Calculated properties

According to PBE, PdNiGe2 (#31) (+1.2% (001) biaxial strain) has a DOS near E_F (about ±0.2 eV) of 0.297 states/eV per atom, a strain energy E_s of 2.315 meV atom⁻¹ and an average of the two in-plane principal stresses (tension taken as positive) of 2.030 GPa.